Simulation summary

formula	symmetry	case	functional	remark	result
Al2Ti intermetallic	Cmmm	anti-site disordering, S_LRO = -0.01, versus 1 for the ordered crystal and 0 for random site occupancy, static ions, orientational average	r2SCAN + Kubo-Greenwood on PBEsol geometries	not checked against measurements; run without spin, though such a defect may be magnetic	residual resistivity ρ_0 150 μΩ·cm
CoSi2	Fm-3m	randomly placed interstitial O atoms, 12.1 per 100 lattice sites, atoms at rest, averaged over directions	PBEsol + Kubo-Greenwood	not checked against measurements	residual resistivity ρ_0 187 μΩ·cm; ρ_res/c (c = defect concentration) 15 μΩ cm per % of sites
dipalladium silicide	P-62m	Pd randomly substituted for Si, mean over directions with stationary atoms, defect-to-lattice-site ratio 3.2:100, or 10% of the silicon positions	LDA + Kubo-Greenwood on PBEsol geometries	not checked against measurements; part may come from the host's own distortion; many defects may have changed form on relaxing	residual resistivity ρ_0 73.3 μΩ·cm; ρ_res/c (c = defect concentration) 23 μΩ cm per % of sites
titanium disilicide	Cmcm	Si randomly substituted for Ti, mean over directions with stationary atoms, defect-to-lattice-site ratio 12.1:100, or 36% of the titanium positions	LDA + Kubo-Greenwood on PBEsol geometries	not checked against measurements; the lattice partly rebuilt itself on relaxing; not fully relaxed	residual resistivity ρ_0 144 μΩ·cm; ρ_res/c (c = defect concentration) 12 μΩ cm per % of sites
CuAl2	I4/mcm	randomly placed interstitial O atoms, 6.2 per 100 lattice sites, atoms at rest, averaged over directions	r2SCAN + Kubo-Greenwood on PBEsol geometries	not checked against measurements	residual resistivity ρ_0 41.2 μΩ·cm; ρ_res/c (c = defect concentration) 6.7 μΩ cm per % of sites
ruthenium monoaluminide	Pm-3m	randomly distributed N interstitials, N_defects/N_sites = 11.8/100, static ions, directional average	PBEsol + Kubo-Greenwood	not checked against measurements	residual resistivity ρ_0 90.2 μΩ·cm; ρ_res/c (c = defect concentration) 7.6 μΩ cm per % of sites
NiSi2	Fm-3m	randomly placed interstitial O atoms, 5.8 per 100 lattice sites, atoms at rest, averaged over directions	PBEsol + Kubo-Greenwood	not checked against measurements; not fully relaxed	residual resistivity ρ_0 121 μΩ·cm; ρ_res/c (c = defect concentration) 21 μΩ cm per % of sites
a-Ru80Al20	-	quenched from the melt, no thermal motion	r2SCAN + Kubo-Greenwood on PBEsol geometries	this method missed its lab check on glasses; one sample is partly crystalline; a learned potential made the glass	residual resistivity 124 μΩ·cm
nickel monoaluminide	Pm-3m	randomly distributed N interstitials, N_defects/N_sites = 11.8/100, static ions, directional average	LDA + Kubo-Greenwood on PBEsol geometries	not checked against measurements	residual resistivity ρ_0 156 μΩ·cm; ρ_res/c (c = defect concentration) 13 μΩ cm per % of sites
tungsten monocarbide	P-6m2	Cl randomly substituted for C, mean over directions with stationary atoms, defect-to-lattice-site ratio 11.8:100, or 24% of the carbon positions	r2SCAN + Kubo-Greenwood on PBEsol geometries	not checked against measurements	residual resistivity ρ_0 116 μΩ·cm; ρ_res/c (c = defect concentration) 9.9 μΩ cm per % of sites
a-PtAl	-	quenched from the melt, no thermal motion	LDA + Kubo-Greenwood on PBEsol geometries	the same calculation in r2SCAN missed its lab check on glasses; a learned potential made the glass	residual resistivity 130 μΩ·cm
Al3Nb	I4/mmm	randomly placed Nb atoms on Al sites, D022 structure, 12.0 per 100 lattice sites, or 16% of the Al sites, atoms at rest, averaged over directions	PBEsol + Kubo-Greenwood	not checked against measurements; may be somewhat high, as the method gives the perfect crystal a resistivity too; the host has few or slow carriers, so it may be off severalfold	residual resistivity ρ_0 238 μΩ·cm; ρ_res/c (c = defect concentration) 20 μΩ cm per % of sites